Calculated properties

rhombohedral Al6NiCo [R3m, no. 160], (11-20) surface, 4.1 Å film; PBEsol+DMFT; largest lasting moment of a d shell in the paramagnet 1.394 μB; largest instantaneous moment of a d shell 1.772 μB; mass enhancement of the quasiparticles 2.850
trigonal Co9WTa2 [P-3m1, no. 164], (0001) surface, 18.6 Å film; DFT-PBEsol; surface energy 3.07 J/m²
rhombohedral GaHf2C [R-3m, no. 166], V_Ga[0] center, 28-atom cell; DFT-r2SCAN; density of states within about 0.4 eV of the Fermi level 0.334 states/eV per atom
orthorhombic ZnCs2Si [Cmcm, no. 63], V_Cs[0] center, 32-atom cell; DFT-r2SCAN; mean outward shift of the defect site's first shell of neighbours -0.071 Å; largest shift of a host atom 0.619 Å